Computed values

EtSH adsorbed on a free monolayer of MoSe2, coverage 0.66 per nm², intact by r2SCAN+rVV10 → minimum nonbonded H(ads)···Se(surf) distance 2.98 Å